First-principles data

formula & symmetry & method & remark & result \\
\hline
TaGaOBr3Cl & P1 & rev-vdW-DF2 & - & mean nearest-neighbor distance d$_{NN}$(Br) 2.569 angstrom \\
monoclinic ordered Cd$_{0.25}$Hg$_{0.25}$Zn$_{0.5}$SnSb$_{2}$ & C2 & HSE & doubtful: it includes the strain energy of another functional's geometry & E$_{mix}$ (ref. HgZnSn$_{2}$Sb$_{4}$ and CdZnSn$_{2}$Sb$_{4}$, both Ama2) 0.421 meV atom⁻¹ \\